Simulation summary

wurtzite-type AlN with boron substituted on 25% of the cation sites, stress-free, one quasi-random Al36B12N48 cell, single domain
functional: r2SCAN+rVV10
clamped-ion piezoelectric constant e33: -0.50 C/m2
internal-strain term of e33: 1.55 C/m2
frozen-ion elastic constant C33: 520 GPa